{"formula": "TaNbN2", "sg": "Pmm2", "case": "-1.2% biaxial strain in the (100) plane", "xc": "PET-MAD-S 1.6 (machine-learned potential)", "volume [Å³ per atom]": 10.6}
{"formula": "GaO6Pb2V", "sg": "P4/mmm, no. 123", "case": "4 GPa", "xc": "PET-MAD-S 1.6 (machine-learned potential)", "volume [Å³ per atom]": 11.4}